compound; system; method; remark; ¹⁷O quadrupole coupling constant (C_Q) [MHz]; EFG asymmetry parameter η
amorphous phase of InGaZnO4 (270 K/ps quench); "O atom (bonded to 1 In, 1 Ga and 1 Zn; 3.00 Å from the defect) at interstitial H (charge +1; as a hydroxyl; nearest metals In at 2.5 Å, Zn at 2.5 Å, Zn at 2.7 Å, Zn at 2.7 Å and In at 2.7 Å)"; r2SCAN; "such values missed their lab check; a learned potential made the glass"; 5.13; 0.41